Calculated properties

ThZr₂Ir₃Sb₃(100) surface (No. 44) by r2SCAN+rVV10 → semilocal ionisation energy 4.18 eV, semilocal electron affinity 2.73 eV
TlAg₂AuTe₂(001) surface (No. 12) by r2SCAN+rVV10 → ionization energy 3.90 eV